* HfZrCN (P2/m), P2/m order with 67% unlike pairs: TPSS (remark: doubtful: it includes the strain energy of another functional's geometry) relative energy vs. the P2/m ordering with 25% heteroatomic pairs 4.313 meV/atom